Computed values

Ca3NP (space group P63/mmc) by PBEsol => highest Gamma-point phonon wavenumber of the calculated cell 640.2 cm-1
L10 IrMn (space group P4/mmm), +5.4% shear strain between [110] and [001] by PET-OMat-S (machine-learned potential) => highest Gamma-point phonon wavenumber of the calculated cell 261.9 cm-1, strain-induced change in total energy 20.99 meV/atom, τ 9.395 GPa
SrAuSb (space group F-43m) by r²SCAN => highest Gamma-point phonon wavenumber of the calculated cell 151.3 cm-1
LuSc2F9 (space group R-3) by r²SCAN => highest Gamma-point phonon wavenumber of the calculated cell 576.0 cm-1
Co2PdPt (space group P4/mmm) by EAM (force field) => highest Gamma-point phonon wavenumber of the calculated cell 262.0 cm-1
SnPtS2Se2 (space group P2/m) by rVV10 => highest Gamma-point phonon wavenumber of the calculated cell 282.8 cm-1
Rb2VF4 (space group I4/mmm), ε_biax = -0.5% in the (001) plane by r²SCAN => highest Gamma-point phonon wavenumber of the calculated cell 519.5 cm-1, highest spin moment of any atom 2.404 Bohr magnetons, strain-induced change in total energy 0.329 meV/atom, average of the two in-plane principal stresses (tension taken as positive) -0.630 GPa
HfTi2S6 (space group C2/m) by r²SCAN+D3(BJ) => highest Gamma-point phonon wavenumber of the calculated cell 370.4 cm-1
Pd2AgAu (space group P2/m) by SevenNet-l3i5 (machine-learned potential) => highest Gamma-point phonon wavenumber of the calculated cell 171.9 cm-1, energy relative to the composition-weighted average of PdAg and PdAu in their R-3m forms -20.25 meV/atom
HgSnBi2 (space group I-42d) by PET-OMAD-S (machine-learned potential) => highest Gamma-point phonon wavenumber of the calculated cell 140.8 cm-1
TaCo2Al3 (space group P4/mmm) by MACE-MPA-0 (machine-learned potential) => highest Gamma-point phonon wavenumber of the calculated cell 363.6 cm-1
CsLiAgCl2I (space group P21) by r²SCAN => highest Gamma-point phonon wavenumber of the calculated cell 418.7 cm-1, energy relative to the composition-weighted average of CsLi2Cl2I and CsAg2Cl2I in their P21/m forms 12.27 meV/atom
InTe (space group Pnnm) by PET-MAD-S 1.6 (machine-learned potential) (remark: doubtful: it relaxed to a cell whose proportions differ from the given one's by over 8%) => highest Gamma-point phonon wavenumber of the calculated cell 198.8 cm-1
TaNi2 (space group Cmmm) by MACE-MPA-0 (machine-learned potential) => highest Gamma-point phonon wavenumber of the calculated cell 223.5 cm-1
HfZrTiSSe5 (space group P1) by r²SCAN+D3(BJ) => highest Gamma-point phonon wavenumber of the calculated cell 307.6 cm-1, energy relative to the composition-weighted average of Hf2ZrSSe5 and ZrTi2SSe5 in their Cm forms 6.711 meV/atom
LaLuNSeF (space group C2/m) by r²SCAN => highest Gamma-point phonon wavenumber of the calculated cell 559.1 cm-1